Computed values

* CaCu2Ge in P63/mmc: SCAN density of states N(E) averaged over approximately EF ± 0.4 eV 0.332 states/eV per atom
* Sc5Ru4In intermetallic in P4/mmm, no. 123, (110) face, 9.1 Å thick film: LDA WF 3.85 eV
* Cd2Hg2SSe3 in Pm, no. 6, Va_Se^{0} defect (site 3 of 3), supercell of 32 atoms: r2SCAN0 theoretical width of the largest electronic gap close to EF 1.960 eV, theoretical energy of the lowest unoccupied state relative to the highest occupied state 1.960 eV
* W6Fe7 in R-3m, (10-11) surface, 4.0 Å film: PBEsol total magnetic moment per atom 0.97 μ_B/atom